{"formula": "cyclo[CH2CH2CH2CH2CHCH] adsorbed on Si-terminated C49-TiSi2(021) (axes a < c < b)", "xc": "detailed balance with unit sticking on r²SCAN+rVV10//rev-vdW-DF2", "remark": "the same calculation in rev-vdW-DF2 missed its lab check on binding energies", "log10 of the desorption rate constant in s⁻¹ (200 °C)": 3.9, "log10 of the desorption rate constant in s⁻¹ (300 °C)": 6.3, "log10 of the desorption rate constant in s⁻¹ (400 °C)": 8.0}